gas-phase electron-impact dissociative ionization e + Ni(CO)₃(OH₂) → Ni(CO)₃⁺ + H₂O + 2e by B2GP-PLYP-D3(BJ)//ωB97X-D3(BJ) (remark: not checked against measurements; the double hybrid and the other functionals disagree) -> thermochemical reaction threshold ΔE(0 K) 9.99 eV
gas-phase dissociative electron attachment e⁻ + Mo(NtBu)(NMe2)2 → Mo(NtBu)(NMe2) + NMe2⁻ by ωB97M-V//ωB97X-D3(BJ) (remark: not checked against measurements; a ground state's spin is unsure) -> thermochemical reaction threshold ΔE(0 K) 2.65 eV
the gas-phase dissociative electron attachment e⁻ + AlFI2 → AlI2⁻ + F by r2SCAN-D4//ωB97X-D3(BJ) (remark: not checked against measurements) -> thermochemical reaction threshold ΔE(0 K) 3.90 eV
gas-phase dissociative electron attachment e⁻ + MgH(NHMe) → MgH + NHMe⁻ by CCSD(T)//ωB97X-D3(BJ) (remark: not checked against measurements) -> thermochemical reaction threshold ΔE(0 K) 2.84 eV